{"compound": "nitrogen on the oxygen site near the interface of a-Al₂O₃ on a-InGa₃Zn₂O₈", "system": "depth in a-InGa₃Zn₂O₈ = 0.2 Å, relative to interface 1", "method": "r²SCAN", "remark": "one site in one model; a metastable level in HSE06; the glass itself may hold the carrier; the same calculation in HSE06 missed its lab check", "+1/0 CTL referenced to the VBM of amorphous InGa₃Zn₂O₈ [eV]": 0.89}
{"compound": "gallium on the hafnium site near the interface of a-HfO₂ on a-InGa₃Zn₂O₈", "system": "5-coordinated site (all O) in amorphous HfO₂, 1.7 Å away from interface 1", "method": "HSE", "remark": "one site in one model; this method missed its lab check", "0/-1 CTL referenced to the VBM of amorphous InGa₃Zn₂O₈ [eV]": 1.05, "(0/-1) charge transition level below the CBM of amorphous InGa₃Zn₂O₈ [eV]": 1.81, "0/-1 CTL referenced to the VBM of amorphous HfO₂ [eV]": 0.50, "(0/-1) charge transition level below the CBM of amorphous HfO₂ [eV]": 5.06}